{"formula": "AlB5N6", "sg": "R32", "case": "+2% biaxial strain in the (0001) plane", "xc": "PBE+D3(BJ)", "hole mass (harmonic mean over directions) [m_e]": 1.028, "energy relative to the unstrained cell [meV/atom]": 22.34, "mean in-plane stress, positive in tension [GPa]": 18.02}
{"formula": "CsLiAu2Cl6", "sg": "I-4m2", "case": "at 4.5 GPa", "xc": "r2SCAN", "volume [Å³/atom]": 24.7}
{"formula": "Ca2NF", "sg": "P-3m1", "xc": "PBE", "electron effective mass [m_e]": 0.37}
{"formula": "TaTiWMo", "sg": "Pmmn", "case": "+3% uniaxial strain along [100]", "xc": "r2SCAN", "density of states within about 0.2 eV of the Fermi level [states/eV per atom]": 0.938, "energy relative to the unstrained cell [meV/atom]": 8.318, "uniaxial stress, positive in tension [GPa]": 5.838}
{"formula": "Li2AuSb", "sg": "F-43m", "xc": "WC", "density of states within about 0.2 eV of the Fermi level [states/eV per atom]": 0.083}
{"formula": "LiNbCl3", "sg": "P6_3/mmc", "xc": "SevenNet-l3i5 (machine-learned potential)", "bulk modulus [GPa]": 24}
{"formula": "InNaO", "sg": "P4/mmm", "xc": "PBEsol", "remark": "doubtful", "mean Fermi velocity [10⁵ m/s]": 6.033}
{"formula": "SrCaTi2O6", "sg": "P4mm", "xc": "PBE+U", "remark": "doubtful", "hole mass (harmonic mean over directions) [m_e]": 1.171}
{"formula": "LiAlF4", "sg": "R-3m", "xc": "PBE", "volume [Å³/atom]": 9.9}
{"formula": "Ag3Ni3Sn2", "sg": "P4mm", "xc": "SevenNet-0 (machine-learned potential)", "bulk modulus [GPa]": 97}
{"formula": "ReO3-type WO3", "case": "+1% biaxial strain in the (001) plane", "xc": "PET-OMAD-S (machine-learned potential)", "remark": "without LO-TO splitting", "highest zone-center phonon [cm-1]": 578}
{"formula": "MgFeF4", "sg": "Cmmm", "xc": "PBEsol", "remark": "doubtful", "lowest optical phonon at the zone centre (negative if imaginary) [cm⁻¹]": -53.33}